TiNbCAs in P-3m1 by DFT-PBEsol => computed band gap 0.00 eV
WRh3 in #194 by hybrid DFT (HSE06) => density of states within about 0.4 eV of the Fermi level 0.544 states/eV per atom
Si7C2Ge5 in #5, Sn_Si defect (site 4 of 4), 1 out of 21 by r2SCANh => computed widest gap near the Fermi level 1.112 eV, computed gap between filled and empty levels 1.112 eV
InGa2Te3 in #12 by PET-OMAD-S+D3(BJ) (machine-learned potential) (remark: without LO-TO splitting) => highest zone-center phonon 259 cm⁻¹